DFT results

1. bare (0001) face of ruthenium, reaction [C3H7O]* + HfCl4 → Cl* + [C3H7O]HfCl3* at a full inhibitor layer of isopropanol (bound by iPrOH → C3H7O* + ½ H2; 3.8 per nm²), less one molecule per cell,, 1.57 nm² cell, gas at 10 Pa: transition-state theory on optB88-vdW//r²SCAN+rVV10 (remark: not checked against measurements; a higher saddle may lie on the way; an unconfirmed saddle; with estimated vibrations) Arrhenius activation energy of the reaction from the adsorbed state at 250 °C 0.27 eV, log10 of the rate constant from the adsorbed state in s⁻¹ at 250 °C 10.6, log10(k_−1/s⁻¹) for the reverse step at 250 °C 12.8, log₁₀ of the forward reaction rate per surface site (s⁻¹) at 250 °C, back reaction ignored 4.1
2. amorphous SiO2 with 4.1 OH per nm², reaction O-H* + Hf(OiPr)4 → O-Hf(OiPr)3* + iPrOH (Hf(OiPr)4 = tetraisopropoxohafnium), 1.45 nm² cell, gas at 10 Pa: transition-state theory on optB88-vdW//r²SCAN+rVV10 (remark: r2SCAN+rVV10 missed its lab check on sticking probabilities; a lower path may exist; one patch of a glass that a learned potential made; the slab has a lower form) Arrhenius activation energy of the reaction from the adsorbed state at 250 °C 0.28 eV, log10 of the rate constant from the adsorbed state in s⁻¹ at 250 °C 9.5, log10(k_−1/s⁻¹) for the reverse step at 250 °C 5.4, lg of the reactive collision probability at the surface at 250 °C 0.0
3. β-Si3N4(0001) surface terminated with 6.0 OH nm⁻² and 6.0 NH nm⁻², reaction C4H12NSi* + H2O → C4H13NOSi + H* at a full inhibitor layer of bis(dimethylamino)dimethylsilane (bound by SiMe2(NMe2)2 + H* → SiC4H12N* + C2H7N; 2.0 per nm²), 1.50 nm² cell, gas at 10 Pa: transition-state theory on HSE06-D3(BJ)//r²SCAN+rVV10 (remark: r2SCAN+rVV10 missed its lab check on layers' densities and losses; the slab has a lower form) Arrhenius activation energy of the reaction from the adsorbed state at 250 °C 1.49 eV, log10 of the rate constant from the adsorbed state in s⁻¹ at 250 °C -2.6, log10(k_−1/s⁻¹) for the reverse step at 250 °C -3.3, Arrhenius activation energy for product desorption into the gas phase at 250 °C 0.95 eV, log10 k in s⁻¹ for the product desorption step at 250 °C 8.8, lg of the reactive collision probability at the surface at 250 °C -16.9
4. a-Al2O3 with an OH site density of 7.2 sites/nm², reaction [C6H6N]* + Mo(CO)6 → [C6H6N]Mo(CO)5* + CO at a full inhibitor layer of aniline (bound by aniline + OH* → C6H6N* + H2O; 4.5 per nm²), 1.11 nm² cell, gas at 10 Pa: transition-state theory on HSE06-D3(BJ)//r²SCAN+rVV10 (remark: not checked against measurements; from a constrained structure, not a true saddle; one patch of a glass that a learned potential made; the slab has a lower form; with estimated vibrations) Arrhenius activation energy of the reaction from the adsorbed state at 250 °C 6.43 eV, log10 of the rate constant from the adsorbed state in s⁻¹ at 250 °C -49.7, lg of the reactive collision probability at the surface at 250 °C -63.4
5. bare (110) face of tungsten, reaction Ru(EtCp)2 → C14H17Ru* + H* (by C-H scission; Ru(EtCp)2 = bis(ethylcyclopentadienyl)ruthenium) at a full inhibitor layer of butanal (bound by butanal → C4H7O* + ½ H2; 4.0 per nm²), less one molecule per cell,, 1.48 nm² cell, gas at 10 Pa: transition-state theory on optB88-vdW//r²SCAN+rVV10 (remark: not checked against measurements; with estimated vibrations) Arrhenius activation energy of the reaction from the adsorbed state at 250 °C 0.54 eV, log10 of the rate constant from the adsorbed state in s⁻¹ at 250 °C 7.4, log10(k_−1/s⁻¹) for the reverse step at 250 °C 5.8, lg of the reactive collision probability at the surface at 250 °C -1.3
6. bare TiN(100) surface, reaction Ru(C6H6)(chd) → Ru(chd)* + C6H6* (Ru(C6H6)(chd) = (benzene)(1,3-cyclohexadiene)ruthenium) at a full inhibitor layer of bis(dimethylamino)dimethylsilane (bound by SiMe2(NMe2)2 → SiC4H12N* + C2H6N*; 1.1 per nm²), 1.78 nm² cell, gas at 10 Pa: transition-state theory on rev-vdW-DF2//r²SCAN+rVV10 (remark: not checked against measurements; an unconfirmed saddle; its electronic state is in doubt; with estimated vibrations) Arrhenius activation energy of the reaction from the adsorbed state at 250 °C 1.81 eV, log10 of the rate constant from the adsorbed state in s⁻¹ at 250 °C -4.4, log10(k_−1/s⁻¹) for the reverse step at 250 °C -1.3, log₁₀ of the forward reaction rate per surface site (s⁻¹) at 250 °C, back reaction ignored -13.3
7. bare Cu(111), reaction Ru(EtCp)2 → C14H17Ru* + H* (by C-H scission; Ru(EtCp)2 = bis(ethylcyclopentadienyl)ruthenium) at a full inhibitor layer of iodoethane (bound by EtI → C2H5* + I*; 2.7 per nm²), less one molecule per cell,, 1.48 nm² cell, gas at 10 Pa: transition-state theory on optB88-vdW//r²SCAN+rVV10 (remark: not checked against measurements; an unconfirmed saddle; with estimated vibrations) Arrhenius activation energy of the reaction from the adsorbed state at 250 °C 1.02 eV, log10 of the rate constant from the adsorbed state in s⁻¹ at 250 °C 4.1, log10(k_−1/s⁻¹) for the reverse step at 250 °C 6.2, lg of the reactive collision probability at the surface at 250 °C -3.4
8. a-HfO2 with an OH site density of 6.7 sites/nm², reaction C3H9OSi* + H2O → C3H10OSi + OH* at a full inhibitor layer of hexamethyldisilazane (bound by SiMe3(NHSiMe3) + H* → SiC3H9* + SiC3H11N; 2.5 per nm²), 1.19 nm² cell, gas at 10 Pa: transition-state theory on HSE06-D3(BJ)//r²SCAN+rVV10 (remark: r2SCAN+rVV10 missed its lab check on layers' densities and losses; one patch of a glass that a learned potential made) Arrhenius activation energy of the reaction from the adsorbed state at 250 °C 0.97 eV, log10 of the rate constant from the adsorbed state in s⁻¹ at 250 °C 3.0, log10(k_−1/s⁻¹) for the reverse step at 250 °C 8.9, Arrhenius activation energy for product desorption into the gas phase at 250 °C 0.64 eV, log10 k in s⁻¹ for the product desorption step at 250 °C 11.1, lg of the reactive collision probability at the surface at 250 °C -6.1
9. bare (0001) face of cobalt, reaction Ru(EtCp)2 → C14H17Ru* + H* (by C-H scission; Ru(EtCp)2 = bis(ethylcyclopentadienyl)ruthenium) at a full inhibitor layer of aniline (bound by aniline → C6H6N* + ½ H2; 2.0 per nm²), less one molecule per cell,, 1.47 nm² cell, gas at 10 Pa: transition-state theory on r²SCAN+rVV10 (remark: not checked against measurements; an unconfirmed saddle; with estimated vibrations) Arrhenius activation energy of the reaction from the adsorbed state at 250 °C 0.40 eV, log10 of the pre-exponential factor for the reaction from the adsorbed state in s⁻¹ at 250 °C 13.1, log10 of the rate constant from the adsorbed state in s⁻¹ at 250 °C 9.3, log10(k_−1/s⁻¹) for the reverse step at 250 °C 3.3, lg of the reactive collision probability at the surface at 250 °C 0.0
10. bare (110) face of molybdenum, reaction Mo(cht)(CO)3 → Mo(cht)(CO)2* + CO* (Mo(cht)(CO)3 = tricarbonyl(cycloheptatriene)molybdenum) at a full inhibitor layer of bis(dimethylamino)dimethylsilane (bound by SiMe2(NMe2)2 → SiC6H17N2* + ½ H2; 2.0 per nm²), 1.54 nm² cell, gas at 10 Pa: transition-state theory on rev-vdW-DF2//r²SCAN+rVV10 (remark: not checked against measurements; from a constrained structure, not a true saddle; the inhibitors move aside, over an unknown barrier; the rate leaves out the wait in a deeper state, so may be far too fast; the top may be a constrained point on the way into the layer; with estimated vibrations) Arrhenius activation energy of the reaction from the adsorbed state at 250 °C 1.04 eV, log10 of the rate constant from the adsorbed state in s⁻¹ at 250 °C 0.6, log10(k_−1/s⁻¹) for the reverse step at 250 °C -18.6, lg of the reactive collision probability at the surface at 250 °C -12.7
11. hydroxylated hexagonal La2O3(0001), with 10.0 OH per nm², reaction O-H* + HfCl4 → O-HfCl3* + HCl, 1.20 nm² cell, gas at 10 Pa: transition-state theory on optB88-vdW//r²SCAN+rVV10 (remark: r2SCAN+rVV10 missed its lab check on sticking probabilities; a higher saddle may lie on the way; includes a rearrangement of the surface; other bonds change too; the saddle may be that of another motion; the slab has a lower form; the surface has many forms, and lower ones may exist; with estimated vibrations) Arrhenius activation energy of the reaction from the adsorbed state at 250 °C 1.25 eV, log10 of the rate constant from the adsorbed state in s⁻¹ at 250 °C 0.8